Simulation summary

Compound & Space group & Case & Functional & Remark & Result \\
\hline
GaAl3N4 & Cm & Al vacancy, site 2a at 0.75 0 0.08 & r2SCAN with HSE06 band edges & - & emission FWHM at 300 K for electron capture in charge state -2 0.57 eV \\
hexagonal ZnS & - & $\mathrm{S_{i}}$ defect & r2SCAN with HSE06 band edges & - & photoluminescence linewidth at 300 K for recombination of a valence-band hole with the defect in charge state -2 0.55 eV \\
C-type Sc$_{2}$O$_{3}$ & - & $\mathrm{Fe_{i}}$ defect & r2SCAN with HSE06 band edges & further charges may be stable & emission FWHM at 300 K for electron capture in charge state +3 0.59 eV \\
3C-SiC & - & $\mathrm{Zn_{Si}}$ defect & HSE06 hybrid DFT & - & photoluminescence linewidth at 300 K for recombination of a valence-band hole with the defect in charge state -2 0.36 eV \\
Sb2O3 & Pccn & Eu on Sb's site & r2SCAN with HSE06 band edges & further charges may be stable & emission FWHM at 300 K for electron capture in charge state 0 0.46 eV \\
orthorhombic Zn$_{2}$SnO$_{4}$ & Cmmm, No. 65 & $\mathrm{Ni_{Sn}}$ defect & r2SCAN with HSE06 band edges & further charges may be stable & photoluminescence linewidth at 300 K for recombination of a valence-band hole with the defect in charge state -1 0.42 eV \\
wurtzite AlN & - & $\mathrm{Co_{i}}$ defect & r2SCAN with HSE06 band edges & further charges may be stable & photoluminescence linewidth at 300 K for recombination of a valence-band hole with the defect in charge state 0 0.72 eV \\
triclinic Y$_{4}$Hf$_{3}$O$_{12}$ & P$\bar{1}$, No. 2 & $\mathrm{Mg_{Y}}$ defect, site multiplicity 2, Wyckoff letter i, coordinates 0.11, 0.13, 0.4 & r2SCAN with HSE06 band edges & - & emission FWHM at 300 K for electron capture in charge state 0 0.72 eV \\
triclinic HfZr$_{3}$O$_{8}$ & P1, No. 1 & $\mathrm{N_{O}}$ defect, at (0.34, 0.36, 0.4), Wyckoff 1a & HSE06 hybrid DFT & further charges may be stable & emission FWHM at 300 K for electron capture in charge state 0 0.68 eV \\
monoclinic Ba$_{4}$Ga$_{2}$O$_{7}$ & P2$_{1}$/c, No. 14 & $\mathrm{V_{O}}$ defect, crystallographic site 4e, x/a = 0.01, y/b = 0.66, z/c = 0.18 & r2SCAN with HSE06 band edges & further charges may be stable & photoluminescence linewidth at 300 K for recombination of a valence-band hole with the defect in charge state 0 0.65 eV \\
alpha-AlF$_{3}$ & - & $\mathrm{V_{F}}$ defect & HSE06 hybrid DFT & - & photoluminescence linewidth at 300 K for recombination of a valence-band hole with the defect in charge state 0 1.08 eV \\
ringwoodite (Mg$_{2}$SiO$_{4}$) & - & $\mathrm{Mg_{i}}$ defect & r2SCAN with HSE06 band edges & further charges may be stable & photoluminescence linewidth at 300 K for recombination of a valence-band hole with the defect in charge state +1 1.07 eV \\